| Formula | System | Functional | Remark | Lowest segregation energy relative to the same kind of site in bulk NiSi (negative if bound) [eV] |
|---|---|---|---|---|
| Ag_Si substitutional defect at the (110) twin boundary of MnP-type NiSi | with 1.47 solute atoms per square nanometre | r2SCAN | not checked against measurements | -0.52 |